DFT results

cubic BN [F-43m], Oᵢ defect, neutral, 1e20 defects/cm³ by r2SCAN + T-matrix and Boltzmann transport (remark: this method missed its lab check) -> relative decrease in lattice thermal conductivity κ_L at 300 K 49 %, extra thermal resistivity at T = 300 K 1.2 m K/kW
α-cristobalite SiO₂(101) surface with a single-silanol density of 4.9 nm⁻², reaction O-AlCl2* + H2O + H2O → O-AlCl(OH)* + HCl + H2O (co-reactant's ligand exchange; following O-H* + AlCl3 → O-AlCl2* + HCl; the grafted Al is bonded to one O and one OH of the surface), 1.63 nm² cell by r2SCAN+rVV10 (remark: this method missed its lab check on barriers; a lower path may exist; the saddle covers only part of the step) -> activation energy with respect to the adsorbed reactant 1.32 eV, ΔE_TS with reactants at infinite separation as reference -0.33 eV, E_a,rev (from adsorbed products) 0.40 eV, overall kinetic barrier for reaction and desorption (largest cumulative climb between any state and a later one) 1.78 eV